With r2SCAN, we obtain for neutral Cd on the Sb site (Cd_{Sb}) in CdSbSe2I [C2/m] (30-atom simulation cell) a mean outward shift of the defect site's first shell of neighbours of 0.004 Å and a largest shift of a host atom of 0.295 Å.

Calculations on neutral Ag on the Pd site (Ag_{Pd}) in Pd2AgSe4 [Fd-3m] (56-atom simulation cell) with r2SCAN yield a mean outward shift of the defect site's first shell of neighbours of 0.141 Å and a largest shift of a host atom of 0.151 Å.

With r2SCAN, we obtain for a neutral Ti vacancy defect (Vac_{Ti}) (site 2 of 2) in ordered Hf0.25Ti0.75N [I4/mmm] (32-atom simulation cell) a mean outward shift of the defect site's first shell of neighbours of 0.073 Å and a largest shift of a host atom of 0.087 Å.

With r2SCAN, we obtain for a neutral Sb vacancy defect (Vac_{Sb}) in chalcopyrite ZnGeSb2 (32-atom simulation cell) a mean outward shift of the defect site's first shell of neighbours of 0.009 Å and a largest shift of a host atom of 0.471 Å.

Calculations on a neutral C vacancy defect (Vac_{C}) (site 2 of 3) in NbSi4C5 [I-4m2] (50-atom simulation cell) with r2SCAN yield a mean outward shift of the defect site's first shell of neighbours of 0.109 Å.

Calculations on neutral Pd on the Mg site (Pd_{Mg}) in MgFe2Pd9 [P4/mmm] (48-atom simulation cell) with r2SCAN yield a mean outward shift of the defect site's first shell of neighbours of -0.003 Å and a largest shift of a host atom of 0.012 Å.

Calculations on neutral Pt on the Sb site (Pt_{Sb}) (next to 2 Ni, 1 Pt and 1 Sb) in PtNiSb4 [P2/m] (24-atom simulation cell) with r2SCAN yield a mean outward shift of the defect site's first shell of neighbours of -0.053 Å and a largest shift of a host atom of 0.327 Å.

With r2SCAN, we obtain for a neutral Cu vacancy defect (Vac_{Cu}) in theta-Al2Cu (24-atom simulation cell) a mean outward shift of the defect site's first shell of neighbours of -0.049 Å and a largest shift of a host atom of 0.090 Å.

With r2SCAN, we obtain for neutral Hf on the Mo site (Hf_{Mo}) in HfMoSb [I4/mmm] (30-atom simulation cell) a mean outward shift of the defect site's first shell of neighbours of 0.056 Å and a largest shift of a host atom of 0.146 Å.

Calculations on a neutral Pd vacancy defect (Vac_{Pd}) (11-fold site) in PtPd5As [P4/mmm] (28-atom simulation cell) with r2SCAN yield a mean outward shift of the defect site's first shell of neighbours of -0.041 Å and a largest shift of a host atom of 0.070 Å.

With HSE06, we obtain for a neutral Ga-on-In antisite (site 3 of 5) in In5Ga3N8 [Pm] (32-atom cell) a mean outward shift of the defect site's first shell of neighbours of -0.134 Å and a largest shift of a host atom of 0.162 Å.

Calculations on a neutral Co vacancy defect (Vac_{Co}) (8-fold site) in Fe5Co2Ni [Pm] (32-atom simulation cell) with r2SCAN yield a mean outward shift of the defect site's first shell of neighbours of -0.053 Å and a largest shift of a host atom of 0.126 Å.

Calculations on neutral Au on the Bi site (Au_{Bi}) in AuNiBi [F-43m] (24-atom simulation cell) with r2SCAN yield a mean outward shift of the defect site's first shell of neighbours of 0.009 Å and a largest shift of a host atom of 0.114 Å.

With r2SCAN, we obtain for neutral Ti on the W site (Ti_{W}) in HfTiWGe6 [P2] (36-atom simulation cell) a mean outward shift of the defect site's first shell of neighbours of 0.000 Å and a largest shift of a host atom of 0.028 Å.

Calculations on a neutral Ba vacancy defect (Vac_{Ba}) in BaAl2O4 [Ama2] (42-atom simulation cell) with r2SCAN yield a mean outward shift of the defect site's first shell of neighbours of 0.220 Å and a largest shift of a host atom of 0.644 Å.

Calculations on a neutral C vacancy defect (Vac_{C}) in Zr5TaC2N4 [P-6m2] (48-atom simulation cell) with r2SCAN yield a mean outward shift of the defect site's first shell of neighbours of 0.066 Å and a largest shift of a host atom of 0.094 Å.

Calculations on neutral Al on the Pt site (Al_{Pt}) in Ru2Pt2NiAl5 [P4/mmm] (40-atom simulation cell) with r2SCAN (remark: doubtful: the result may have an error that comes from the set-up or the analysis) yield a mean outward shift of the defect site's first shell of neighbours of 0.017 Å.

With r2SCAN, we obtain for neutral Cr on the Te site (Cr_{Te}) (site 1 of 2) in CsCrTe2 [R3m] (28-atom simulation cell) a mean outward shift of the defect site's first shell of neighbours of 0.417 Å and a largest shift of a host atom of 0.426 Å.

Calculations on a neutral Nb vacancy defect (Vac_{Nb}) in Ti3Nb2Al2C3 [R-3m] (40-atom simulation cell) with r2SCAN yield a mean outward shift of the defect site's first shell of neighbours of 0.018 Å and a largest shift of a host atom of 0.085 Å.

With r2SCAN, we obtain for neutral Al on the As site (Al_{As}) (site 5 of 5) in GaAl5PAs5 [Pmm2] (24-atom simulation cell) a mean outward shift of the defect site's first shell of neighbours of 0.112 Å and a largest shift of a host atom of 0.146 Å.

With r2SCAN, we obtain for a neutral Si vacancy (site 3 of 9) in Sn2GeSi9 [P3m1] (48-atom cell) a mean outward shift of the defect site's first shell of neighbours of -0.501 Å and a largest shift of a host atom of 2.056 Å.

With r²SCAN+rVV10, we obtain for neutral Ta on the W site (Ta_{W}) (next to 3 Se and 3 Te) in TaW3Se5Te3 [Pm] (24-atom simulation cell) a mean outward shift of the defect site's first shell of neighbours of 0.038 Å and a largest shift of a host atom of 0.100 Å.

With r2SCAN, we obtain for a neutral Ir vacancy (site 2 of 2) in TaWIr6 [P4/mmm] (32-atom cell) a mean outward shift of the defect site's first shell of neighbours of -0.034 Å and a largest shift of a host atom of 0.119 Å.

Calculations on a neutral Ag vacancy defect (Vac_{Ag}) in BaMgAg [P4/nmm] (24-atom simulation cell) with r2SCAN yield a mean outward shift of the defect site's first shell of neighbours of 0.013 Å and a largest shift of a host atom of 0.093 Å.

Calculations on a neutral Y vacancy defect (Vac_{Y}) in La2YSc [Cm] (36-atom simulation cell) with PBEsol yield a mean outward shift of the defect site's first shell of neighbours of -0.024 Å and a largest shift of a host atom of 0.105 Å.

With r2SCAN, we obtain for a neutral Fe-on-Ag antisite in FePd9Ag2 [P4/mmm] (24-atom cell) a mean outward shift of the defect site's first shell of neighbours of -0.042 Å and a largest shift of a host atom of 0.068 Å.

Calculations on neutral I on the Cl site (I_{Cl}) in KICl2 [R-3m] (28-atom simulation cell) with HSE06 yield a mean outward shift of the defect site's first shell of neighbours of 0.322 Å and a largest shift of a host atom of 0.423 Å.

Calculations on a neutral Po vacancy in Cs2PoBr6 [Fm-3m] (36-atom cell) with r2SCAN yield a mean outward shift of the defect site's first shell of neighbours of -0.171 Å and a largest shift of a host atom of 0.171 Å.

Calculations on neutral Ru on the Ga site (Ru_{Ga}) in MnRuNiGa [F-43m] (32-atom simulation cell) with r2SCAN yield a mean outward shift of the defect site's first shell of neighbours of -0.006 Å and a largest shift of a host atom of 0.028 Å.

Calculations on a neutral Ge vacancy defect (Vac_{Ge}) (site 4 of 7) in Ge11Si [R3] (48-atom simulation cell) with r2SCAN yield a mean outward shift of the defect site's first shell of neighbours of -0.297 Å and a largest shift of a host atom of 0.424 Å.

Calculations on a neutral In-on-Bi antisite (site 1 of 2) in Ni2InBi [P-6m2] (36-atom cell) with r2SCAN yield a mean outward shift of the defect site's first shell of neighbours of -0.027 Å and a largest shift of a host atom of 0.071 Å.

Calculations on neutral Sc on the Sb site (Sc_{Sb}) in SrScSb [P4/nmm] (24-atom simulation cell) with r2SCAN yield a mean outward shift of the defect site's first shell of neighbours of 0.057 Å and a largest shift of a host atom of 0.114 Å.